Calculated properties

amorphous InGaZnO4 with 6.9 OH per nm², surface Ga atom (bonded to 4 O; 2.0 Å below the surface's top heavy atom; one of 2 alike) by r²SCAN+rVV10 (remark: one small patch, and a learned potential made the glass; the surface is metastable, as it has a lower form) -> shortest bond length Ga-O 1.82 Å, longest bond length Ga-O 1.85 Å